Simulation summary

La substituting for Nb in C15 NbCo2 (Fd-3m) (1 in 8) was studied in SevenNet-l3i5 (machine-learned potential), where its ΔE_sub equals 0.84 eV. Within DFT-PBEsol, Zn_Mn in L12 MnNi3 (1 in 8) is found to have a ΔE_sub of -0.23 eV.